Simulation summary

Crystal & System & Theory & Remark & Core-level Mo 3d5/2 binding energy (from the Fermi level, calibrated to one measured line) [eV] & Core-level Mo 3d5/2 binding-energy shift (relative to the substrate's own line) [eV] & Initial-state part of the Mo 3d5/2 shift (relative to the substrate's own line) [eV] & Final-state (screening) part of the Mo 3d5/2 shift (relative to the substrate's own line) [eV] \\
\hline
0.5 ML O(3-fold hollow)/Mo(110)-(2×1) & surface Mo atom (bonded to 2 O and 10 Mo, and to Cl of the adsorbate; 1.1 Å below the adsorbate-free surface's top heavy atom) beside reacted BCl3 (split into BCl2 (on Mo and O) and Cl (on Mo)), surface coverage 0.89 nm⁻² & r2SCAN ΔSCF on r2SCAN+rVV10 geometries & its lab check passed, but had no case like this; other products may be lower & 228.34 & 0.44 & 0.57 & -0.13 \\